First-principles data

Formula, Symmetry, System, experiment, Theory, Remark, Result
NbAsO5, Pnma, -, -, SevenNet-0+D3(BJ) (machine-learned potential), -, atomic volume 16.3 A^3/atom
CePtSi2, Cmcm, "(001) surface, 6.4 Å film", -, GGA-PBE, -, net magnetization 0.16 μB/atom
tellurium, No. 221, "(001) surface plane, 19.2 Å film", -, PET-OMAD-S (machine-learned potential), -, γ_surf 0.10 J/m2
rutile tin(IV) oxide, No. 136, "(100) surface plane, 11.9 Å film", SnO2 (P42/mnm): electron affinity = 4.8 eV, PW91, -, E_vac − E_CBM 6.54 eV
NbWS₄, -, nanosheet, -, GGA-PBE, -, electron work function 5.88 eV
AlB2-type YB2, P6/mmm, under -1% of biaxial strain in the (0001) plane, -, GGA-PBE, -, density of states within about 0.4 eV of the Fermi energy 0.343 states/eV per atom
hcp copper, -, "(0001) surface plane, 6.2 Å film", Cu (Fm-3m): mean surface energy = 1.67 J/m², MACE-MPA-0 (machine-learned potential), -, γ_surf 1.21 J/m2
BaTeO3, P21/m, "(001) surface, 20.3 Å film", -, SCAN, -, E_vac − E_CBM 2.27 eV
Sr2CaMgC4O12, Pm, -, -, r²SCAN, -, average distance between Ca and its 7 nearest neighbours 2.467 Å; average distance between Mg and its 7 nearest neighbours 2.227 Å
Pt3ZnSO5, Pm, -, -, WC, doubtful: it includes the strain energy of another functional's geometry, formation energy referenced to the Cmmm phases of Pt₃ZnO₆ and Pt₃ZnS₆ 40.91 meV atom⁻¹
manganese ditelluride, No. 205, -, -, GGA-PBEsol, -, atomic volume 20.6 A^3/atom
Si₃CGe₂, No. 8, "neutral Si vacancy (site 3 of 6), 36-atom cell", -, GGA-PBE, -, average displacement of first-nearest-neighbor atoms away from the defect site -0.369 Å; maximum host-atom displacement Δr_max 0.509 Å
Hf₃SnS₄Se₂Te₂, -, nanosheet, -, GGA-PBE, -, mixing energy relative to isostructural Sn₂S₂SeTe and Hf₂S₂SeTe sheets 13.37 meV atom⁻¹
scandium sesquitelluride, No. 166, "nanosheet, 2 layers", -, PBE+D3(BJ), -, cleavage energy E_cl 0.45 J/m2
beta-molybdenum digermanide, No. 139, "(101) surface plane, 9.3 Å film", -, GGA-PBE, -, density of states within about 0.2 eV of the Fermi energy 0.571 states/eV per atom
α-germanium(II) telluride, -, "(112̄0) surface plane, 6.3 Å film", -, PW91, -, γ_surf 0.33 J/m2
Cs₂NiO₂, No. 139, "Ga substitutional on Ni, 1 in 5", -, GGA-PBEsol, -, net spin magnetization integrated over the cell 7 Bohr magnetons; largest single-site spin moment (m_max) 1.086 Bohr magnetons
AlBAs₂, No. 160, "(112̄0) surface plane, 9.3 Å film", -, GGA-PBE, -, mean nearest-neighbour distance 2.168 Å; slab thickness d between the centres of the outermost atoms 8.373 Å; shortest nearest-neighbor distance 2.063 Å
Ag9Ga2Sn, P-3, "neutral O interstitial, 36-atom cell, from the pure elements", -, r²SCAN, -, energy of formation -1.11 eV
HgZnTe2, P3m1, -, -, DFT-LDA, -, calculated HOMO-LUMO gap 0.026 eV
In2GaAlSb4, P1, -, -, r2SCAN+D3(BJ)-ATM, -, calculated widest band gap in the vicinity of the Fermi level 0.375 eV; calculated HOMO-LUMO gap 0.375 eV
WMoAl₁₀, No. 149, "neutral Al vacancy (site 3 of 5), 36-atom cell", -, GGA-PBEsol, -, density of states within about 0.4 eV of the Fermi energy 0.279 states/eV per atom
ZnCd₄S₄Te, No. 119, -, -, AM05, "doubtful: the pseudopotential, basis or grid may have caused an error", atomic volume 26.1 A^3/atom
beta-molybdenum(IV) telluride, -, "nanosheet, 2 layers", -, rev-vdW-DF2, -, density of states within about 0.2 eV of the Fermi energy 0.315 states/eV per atom